compound & space group & experiment & method & formation energy [eV per atom] \\
\hline
WMoNi2Ir2 & P21/m, #11 & - & DFT (LDA) & -0.21 \\
BaSrBiS4 & P-1, #2 & - & r2SCAN+rVV10 & -1.55 \\
CsSbF6 & R-3 & - & hybrid DFT (HSE06) & -2.68 \\
iron(III) phosphate & Cmcm, #63 & FePO4 (phase not stated): formation enthalpy -1297 kJ/mol & r2SCAN+U & -2.19 \\
PbTcO4 & I41/a, #88 & - & DFT (r2SCAN) & -1.49 \\
CaLa2Ru2 & P-6m2, #187 & - & DFT-PBE & -0.04 \\
MoReOs & Ama2, #40 & - & DFT (r2SCAN) & 0.10 \\
La2(CN2)NCl & Cmmm, #65 & - & r2SCAN+rVV10 & -1.64 \\